Simulation summary

1. an O vacancy near the interface of amorphous Al2O3 on amorphous InGaZn4O7, 0.1 Å into the amorphous Al2O3 from interface 1, at a site bonded to 2 Al + 2 Zn: DFT-HSE06 (remark: one site in one model; one charge is only metastable; a nearby site is lower; a lower state of another sort isn't counted; not converged with the cell's size; a lower structure may be missing; this method missed its lab check; includes rebonding) vertical level above valence band of amorphous InGaZn4O7 (charge +1 to +2) 1.26 eV, relaxation energy after the vertical transition (charge +1 to +2) 2.01 eV, mass-weighted displacement ΔQ between the charge states (+2/+1) 12.1 amu^½ Å